First-principles data

1. Ni5Cu2 (Immm, No. 71): PET-OMat-S (machine-learned potential) enthalpy of formation 0.03 eV per atom